First-principles data

Task: estimate the r2SCAN result for rhombohedral In3Ga2As5 (R3m).
Answer: density 5.442 g/cm³, mean distance to the nearest neighbour 2.529 Å, lattice constant a 4.197 Å, lattice constant c 51.53 Å and mean distance from the In site to its 4 nearest neighbours 2.613 Å